{"compound": "cubic Ba₂ZnMoO₆ (barium zinc molybdenum oxide)", "space_group": "Fm-3m, no. 225", "method": "rev-vdW-DF2", "computed minimum direct band gap [eV]": 2.451}